Computed values

rock-salt YSe (space group Fm-3m), -3% biaxial strain in the (001) plane, other dimensions held by PBE -> lowest ω_opt(Γ) (< 0 if imaginary) 195.1 cm⁻¹
ZrGeSi2O8 (space group I-4) by PBEsol -> lowest ω_opt(Γ) (< 0 if imaginary) -70.38 cm⁻¹
ordered GeS0.5Se0.5, atomically thin sheet by WC -> lowest ω_opt(Γ) (< 0 if imaginary) 75.63 cm⁻¹
β-tin (space group I41/amd) by GFN1-xTB (tight binding) -> lowest ω_opt(Γ) (< 0 if imaginary) -56.48 cm⁻¹
trigonal Cu1 Ga1 O1 Se1 (space group P3m1) by PBEsol -> lowest ω_opt(Γ) (< 0 if imaginary) -45.07 cm⁻¹
rhombohedral ordered AlP0.5As0.5 (space group R3m), (0001) plane strained biaxially by +1%, remaining dimensions unchanged by PBEsol -> lowest ω_opt(Γ) (< 0 if imaginary) 87.36 cm⁻¹, ε∞ (isotropic average) 8.979
trigonal Cu1 Mo2 (space group P-3m1) by EAM (force field) -> lowest ω_opt(Γ) (< 0 if imaginary) 24.32 cm⁻¹
orthorhombic Co1 Fe3 Ni5 Pt3 (space group Pmm2) by EAM (force field) -> lowest ω_opt(Γ) (< 0 if imaginary) 71.40 cm⁻¹
tetragonal ordered Hf0.5Zr0.5GeO4 (space group I-4m2), (001) plane strained biaxially by -1.5% by PBEsol -> lowest ω_opt(Γ) (< 0 if imaginary) 65.66 cm⁻¹, ε∞ (isotropic average) 4.414, isotropically averaged refractive index n(λ → ∞) 2.101, refractive index difference ne − no 0.105
matlockite-type BaFCl (space group P4/nmm), +1.6% biaxial strain in the (001) plane by PBE -> lowest ω_opt(Γ) (< 0 if imaginary) 75.97 cm⁻¹, ε∞ (isotropic average) 2.903, isotropically averaged refractive index n(λ → ∞) 1.704, refractive index difference ne − no -0.005; vs experiment: unstrained BaFCl (tetragonal, P4/nmm): refractive index = 1.64 (at 589 nm)
orthorhombic Mo1 N6 Ti3 V2 (space group Pmm2) by GFN1-xTB (tight binding) (remark: doubtful: it relaxed to a cell whose proportions differ from the given one's by over 8%) -> lowest ω_opt(Γ) (< 0 if imaginary) 10.38 cm⁻¹
orthorhombic Hf1 Mo1 N2 (space group Imm2) by PET-OMat-S (machine-learned potential) -> lowest ω_opt(Γ) (< 0 if imaginary) 103.5 cm⁻¹
CdSO4 (space group Cmcm) by PBEsol -> lowest ω_opt(Γ) (< 0 if imaginary) 38.98 cm⁻¹, ε∞ (isotropic average) 3.185, isotropically averaged refractive index n(λ → ∞) 1.785
tetragonal NbN (niobium mononitride) (space group I41md), (001) plane strained biaxially by -0.75% by PET-OMAD-S (machine-learned potential) -> lowest ω_opt(Γ) (< 0 if imaginary) 195.1 cm⁻¹
GaAlPSb (space group Pmm2), on the lattice of GaAlAsSb by SevenNet-0 (machine-learned potential) -> lowest ω_opt(Γ) (< 0 if imaginary) 91.25 cm⁻¹
hexagonal zinc sulphide, under uniaxial strain of +3% in the [1-100] direction by PBE -> lowest ω_opt(Γ) (< 0 if imaginary) 67.64 cm⁻¹, ε∞ (isotropic average) 5.865, isotropically averaged refractive index n(λ → ∞) 2.422; vs experiment: unstrained ZnS (cubic): refractive index = 2.368 (wavelength not clearly stated); unstrained ZnS (phase not stated): electronic permittivity = 5.14 (298 K)
trigonal TiS2 (titanium(IV) sulfide) (space group P-3m1), (0001) plane strained biaxially by +3% by r2SCAN+rVV10 -> lowest ω_opt(Γ) (< 0 if imaginary) 130.8 cm⁻¹
cubic Laves phase Be2Ta by PBE -> lowest ω_opt(Γ) (< 0 if imaginary) 171.8 cm⁻¹
rhombohedral Mn1 Ni1 S2 (space group R-3m) by MACE-MPA-0 (machine-learned potential) -> lowest ω_opt(Γ) (< 0 if imaginary) 24.18 cm⁻¹
monoclinic Al1 La1 Nb2 O8 (space group C2) by MACE-MPA-0+D3(BJ) (machine-learned potential) -> lowest ω_opt(Γ) (< 0 if imaginary) 88.37 cm⁻¹
rhombohedral ordered AlP0.5Sb0.5 (space group R3m), (0001) plane strained biaxially by +2%, remaining dimensions unchanged by PET-OMat-S (machine-learned potential) -> lowest ω_opt(Γ) (< 0 if imaginary) 73.41 cm⁻¹
trigonal ordered ZnS0.5Se0.5 (space group P3m1) by PBE -> lowest ω_opt(Γ) (< 0 if imaginary) 59.34 cm⁻¹, ε∞ (isotropic average) 6.495, isotropically averaged refractive index n(λ → ∞) 2.549
monoclinic Co1 Pd1 Pt2 Si4 (space group Pm) by SevenNet-0 (machine-learned potential) -> lowest ω_opt(Γ) (< 0 if imaginary) 61.01 cm⁻¹
monoclinic Cd5 Pb1 Te6 (space group C2/m) by PET-MAD-S 1.6 (machine-learned potential) -> lowest ω_opt(Γ) (< 0 if imaginary) 19.15 cm⁻¹
cubic perovskite strontium hafnate by PBE (remark: doubtful) -> lowest ω_opt(Γ) (< 0 if imaginary) -31.40 cm⁻¹
cubic C1 Ge3 Ta4 (space group P-43m) by LDA -> lowest ω_opt(Γ) (< 0 if imaginary) -67.99 cm⁻¹
TlI (thallium(I) iodide), atomically thin sheet, +2% in-plane biaxial strain by r²SCAN -> lowest ω_opt(Γ) (< 0 if imaginary) 19.85 cm⁻¹
SnS, sheet by PBEsol -> lowest ω_opt(Γ) (< 0 if imaginary) 45.05 cm⁻¹
orthorhombic Re4 V1 (space group Fmmm) by PBE -> lowest ω_opt(Γ) (< 0 if imaginary) -92.43 cm⁻¹
orthorhombic TiSi (titanium monosilicide) (space group Cmmm), (100) plane strained biaxially by +2.4%, remaining dimensions unchanged by PET-OMAD-S (machine-learned potential) -> lowest ω_opt(Γ) (< 0 if imaginary) 150.2 cm⁻¹
tetragonal As2 Ga1 Sb1 (space group P-4m2) by PET-OMat-S (machine-learned potential) -> lowest ω_opt(Γ) (< 0 if imaginary) 42.58 cm⁻¹
cubic Ga3 Ti1 (space group Pm-3m), in the ScGa3 lattice by PBEsol -> lowest ω_opt(Γ) (< 0 if imaginary) 123.2 cm⁻¹